DFT results

compound & space group & case & functional & remark & result \\
\hline
α-quartz SiO2 & P3221 & C on O's site next to N on O's site & hybrid DFT (HSE06) & C_O–N_O(-3) may not be converged & E$_{bind}$ (C$_\text{O}^{2-}$ + N$_\text{O}^{-}$ → (C$_\text{O}$–N$_\text{O}$)$^{3-}$, isolated defects minus complex) -1.28 eV \\
monoclinic ordered Hf$_{0.5}$Zr$_{0.5}$O$_{2}$ & No. 7 & Y$_\text{Hf}$–Ga$_\text{Hf}$ center, ordered alloy & hybrid DFT (HSE06) & some electrons of Ga_Hf–Y_Hf(-4) may be the host's own; the host may rearrange around Ga_Hf–Y_Hf(-4); some electrons of Ga_Hf(-3) may be the host's own; the host may rearrange around Ga_Hf(-3) & E$_{bind}$ (n-type limit, E$_{F}$ = E$_{c}$, isolated defects minus complex) -0.39 eV \\
monoclinic hafnium dioxide & No. 14 & Sn$_\text{Hf}$–Sc$_\text{Hf}$ center & hybrid DFT (HSE06) & - & E$_{bind}$ (Sc$_\text{Hf}^{0}$ + Sn$_\text{Hf}^{0}$ → (Sc$_\text{Hf}$–Sn$_\text{Hf}$)$^{0}$, isolated defects minus complex) 0.02 eV; E$_{bind}$ (Sc$_\text{Hf}^{-}$ + Sn$_\text{Hf}^{0}$ → (Sc$_\text{Hf}$–Sn$_\text{Hf}$)$^{-}$, isolated defects minus complex) 0.03 eV; E$_{bind}$ (Sc$_\text{Hf}^{-}$ + Sn$_\text{Hf}^{2-}$ → (Sc$_\text{Hf}$–Sn$_\text{Hf}$)$^{3-}$, isolated defects minus complex) -0.26 eV \\
sapphire (aluminium oxide) & - & La$_\text{Al}$–La$_\text{Al}$ center & hybrid DFT (HSE06) & - & E$_{bind}$ (La$_\text{Al}^{+}$ + La$_\text{Al}^{+}$ → (La$_\text{Al}$–La$_\text{Al}$)$^{2+}$, isolated defects minus complex) 0.26 eV; E$_{bind}$ (La$_\text{Al}^{0}$ + La$_\text{Al}^{+}$ → (La$_\text{Al}$–La$_\text{Al}$)$^{+}$, isolated defects minus complex) 0.51 eV; E$_{bind}$ (La$_\text{Al}^{0}$ + La$_\text{Al}^{0}$ → (La$_\text{Al}$–La$_\text{Al}$)$^{0}$, isolated defects minus complex) 0.22 eV; E$_{bind}$ (La$_\text{Al}^{0}$ + La$_\text{Al}^{0}$ + e⁻ → (La$_\text{Al}$–La$_\text{Al}$)$^{-}$, isolated defects minus complex) 0.29 eV \\
4H-carborundum & No. 186 & Vac$_\text{Si}$–B$_\text{C}$ center & hybrid DFT (HSE06) & B_C–v_Si(-2) can rearrange into a lower defect; B_C–v_Si can rearrange into a lower defect; v_Si can rearrange into a lower defect & E$_{bind}$ (B$_\text{C}^{-}$ + Vac$_\text{Si}^{-}$ → (B$_\text{C}$–Vac$_\text{Si}$)$^{2-}$, isolated defects minus complex) 0.36 eV \\
hexagonal gallium mononitride & - & F$_\text{i}$–S$_\text{N}$ center & hybrid DFT (HSE06) & the host may rearrange around S_N–F_i(+2); F_i can rearrange into a lower defect & E$_{bind}$ (p-type limit, E$_{F}$ = E$_{v}$, isolated defects minus complex) 0.09 eV \\
A-lanthanum(III) oxide & - & Zr$_\text{La}$–N$_\text{O}$ center & PBE0 & - & E$_{bind}$ (N$_\text{O}^{-}$ + Zr$_\text{La}^{+}$ → (N$_\text{O}$–Zr$_\text{La}$)$^{0}$, isolated defects minus complex) 0.54 eV; E$_{bind}$ (N$_\text{O}^{-}$ + Zr$_\text{La}^{-}$ → (N$_\text{O}$–Zr$_\text{La}$)$^{2-}$, isolated defects minus complex) 0.28 eV \\
monoclinic indium gallium zinc oxide & No. 10 & F$_\text{i}$–Al$_\text{Ga}$ center, ordered alloy & DFT (r2SCAN) & Al_Ga–F_i(+1) can rearrange into a lower defect; Al_Ga–F_i can rearrange into a lower defect; F_i(+1) can rearrange into a lower defect; F_i can rearrange into a lower defect & E$_{bind}$ (Al$_\text{Ga}^{0}$ + F$_\text{i}^{+}$ → (Al$_\text{Ga}$–F$_\text{i}$)$^{+}$, isolated defects minus complex) 0.17 eV \\